Crystal	Symmetry	Case	Functional	Result	experiment
Eu<sub>6</sub>Pt<sub>2</sub>Au	P-31m, trigonal	-	DFT (PBEsol)	ΔH<sub>f</sub> -0.6 eV per atom	-
MgSc<sub>2</sub>Ru	P4/mmm, tetragonal	-	HSE12s	average volume per atom 20 Å³/atom	-
Rb<sub>3</sub>CrO<sub>8</sub>	I-42m, tetragonal	in the unit cell of K<sub>3</sub>CrO<sub>8</sub>	RS-DDH	calculated band gap 5.4 eV	-
Bi4S2TeSeCl4	Cm	-	r²SCAN+D3(BJ)	m<sub>e</sub>* 0.54 m_e	-
antiperovskite tetracobalt nitride	-	-	DFT (PBEsol)	near-Fermi-level density of states (DOS, window half-width ≈ 0.2 eV) 1.348 states/eV per atom; spin polarization around the Fermi energy -78.79 %; G<sub>H</sub> 111.5 GPa; Young's modulus (Voigt–Reuss–Hill average) 291.6 GPa; stiffness matrix element C11 462.0 GPa; stiffness matrix element C12 148.4 GPa	-
CO<sub>2</sub> (carbon dioxide)	P4<sub>2</sub>/mnm, tetragonal	-	DFT (PBEsol)	ΔH<sub>f</sub> 0.0 eV per atom	-
SrO	P63/mmc	-	optB88-vdW	G<sub>H</sub> 23.75 GPa; Young's modulus (Voigt–Reuss–Hill average) 64.44 GPa; energy relative to the rock-salt phase 120.8 meV per atom; shear sound speed (polycrystalline) 2.379 km s⁻¹; θ<sub>D</sub>^el 291.2 K	SrO (Fm-3m): shear modulus = 60.7 GPa (240 K, Hill average of single-crystal elastic constants); SrO (cubic, Fm-3m): Young's modulus = 143 GPa (polycrystal, 293 K); SrO (rock salt, Fm-3m): transverse speed of sound = 3.423 km/s (single crystal, 298 K, Hill average from single-crystal constants, ultrasonic pulse), Debye temperature = 438.1 K (298 K, from elastic constants, Hill average of single-crystal elastic constants, ultrasonic pulse)
Y<sub>4</sub>CoCuPd	P2/m, monoclinic	-	r2SCAN meta-GGA	density ρ 6.131 g/cm3; average distance from each atom to its closest neighbor 2.918 Å; a-axis length 8.361 Å; unit cell dimension b 4.794 Å; cell parameter along the c axis 8.411 Å; β (conventional cell) 110.1 deg	-